When a surface Si atom (bonded to H and 3 Si; 1.1 Å below the adsorbate-free surface's top heavy atom) beside reacted HCl (split into Cl (on Si) and H (on Si)) on bare 2×2 adatom–rest-atom reconstructed (111) face of Si (at a coverage of 0.65/nm²) is calculated with r2SCAN ΔSCF on r2SCAN+rVV10 geometries (remark: the real surface's full reconstruction is left out; other products may be lower), the BE(Si 2p3/2) relative to E$_{vac}$ of the surface prior to adsorption (single-line experimental calibration) is 104.29 eV, the ΔBE(Si 2p3/2) vs. the substrate peak is 0.22 eV, the initial-state contribution to the Si 2p3/2 core-level shift relative to the substrate peak is -0.10 eV and the final-state contribution to the Si 2p3/2 core-level shift relative to the substrate peak is 0.32 eV. We ran r2SCAN ΔSCF on r2SCAN+rVV10 geometries on a surface Si atom (bonded to 3 N, and to F of the adsorbate; 0.2 Å below the adsorbate-free surface's top heavy atom) beside reacted CF4 (split into CF2 (on N) and 2 × F (on Si)) on pristine β-Si$_3$N$_4$(0001) (at a coverage of 0.67/nm²) (remark: its lab check passed, but had no case like this; the surface is metastable, as it has a lower form; other products may be lower) and found that its BE(Si 2p3/2) relative to E$_{vac}$ of the surface prior to adsorption (single-line experimental calibration) is 106.71 eV, its ΔBE(Si 2p3/2) vs. the substrate peak is -0.10 eV, its initial-state contribution to the Si 2p3/2 core-level shift relative to the substrate peak is -0.45 eV and its final-state contribution to the Si 2p3/2 core-level shift relative to the substrate peak is 0.35 eV. We ran r2SCAN ΔSCF on r2SCAN+rVV10 geometries on a surface Si atom (bonded to 4 Ni, and to Cl and Nb of the adsorbate; 0.1 Å above the adsorbate-free surface's top heavy atom; one of 2 alike) beside reacted NbCl5 (split into Cl3Nb (on Ni and Si), Cl (on Si) and Cl (on Ni and Si)) on NiSi(010) (clean surface, Pnma indexing, b = shortest axis) (at a coverage of 0.89/nm²) (remark: its lab check passed, but had no case like this; the thin slab distorts; the surface is metastable, as it has a lower form; other products may be lower) and found that its Si 2p3/2 binding energy (referenced to the Fermi level, calibrated to one measured line) is 99.98 eV, its ΔBE(Si 2p3/2) vs. the substrate peak is 0.41 eV, its initial-state contribution to the Si 2p3/2 core-level shift relative to the substrate peak is 0.32 eV and its final-state contribution to the Si 2p3/2 core-level shift relative to the substrate peak is 0.09 eV. We ran PBEsol ΔSCF on r2SCAN+rVV10 geometries on a Si atom (bonded to 3 C and Cl) of intact adsorbed SiMe3Cl on bare α-Al2O3(1-102) (coverage 0.82 per nm²) (remark: its lab check passed, but had no case like this; at best metastable, as a reacted form is lower) and found that its BE(Si 2p3/2) relative to E$_{vac}$ of the surface prior to adsorption (single-line experimental calibration) is 106.85 eV.